Computed values

rhombohedral ScBi2GaO6 [R3, No. 146], cadmium dopant on a bismuth site (CdBi) (site 1 of 2), sublattice concentration 1/8
functional: DFT-PBEsol
cell parameter a: 5.579 Å
c lattice constant: 14.01 Å
average bond length at the dopant site (6 nearest neighbors): 2.407 Å
relative variation of the volume per atom: -1.359 %

wurtzite AlN(10-10) slab [P6_3mc, No. 186], 8.1-Å-thick slab
functional: DFT-PBEsol
ionization potential (IP): 5.72 eV
expt.: AlN (P63mc): ionisation energy = 9.5 eV (air-exposed epitaxial film, unchanged after sputter and anneal, synchrotron ARUPS)

monoclinic B2NAs [C2/m, No. 12]
functional: DFT (LDA)
remark: doubtful: it includes the strain energy of another functional's geometry
E_f: -0.23 eV/atom

trigonal Mg3Cd3TeS5 [P31m, No. 157]
functional: DFT-PBE
average electron effective mass: 0.18 m₀

trigonal MgCdTe2 [P3m1, No. 156], antimony dopant on a magnesium site (SbMg), sublattice concentration 1/9
functional: DFT-PBEsol
cell parameter a: 4.594 Å
c lattice constant: 7.530 Å
average bond length at the dopant site (4 nearest neighbors): 3.013 Å
relative variation of the volume per atom: 1.698 %

tetragonal InGa3As4 [P-4m2, No. 115]
functional: DFT (LDA)
V/N: 23.4 Å³ per atom

Al [Fm-3m], (111) surface, 11.7 Å film
functional: WC
D(E) averaged from about 0.2 eV below to about 0.2 eV above EF: 0.471 states/eV per atom

tetragonal Mg2Ir5NiB2 [P4/mbm, No. 127]
functional: DFT-PBEsol
V/N: 12.5 Å³ per atom

cubic CdH2(1 1 1) slab [Fm-3m, No. 225], 8.8-Å-thick slab
functional: DFT-PBE
electron work function: 4.59 eV

cubic GaB3P4 [P-43m, No. 215]
functional: DFT-PBE
E_f: -0.20 eV/atom

hexagonal ThSi [P6_3/mmc, No. 194], neutral silicon vacancy defect (VSi), 32-atom supercell
functional: DFT-r2SCAN
avg. 1NN radial relaxation around the defect (+ outward, − inward): -0.037 Å
displacement d_max of the most displaced host atom: 0.088 Å

YAl2N3 [Cmc21], (110) surface, 15.0 Å film
functional: DFT-PBEsol
ionization potential (IP): 3.80 eV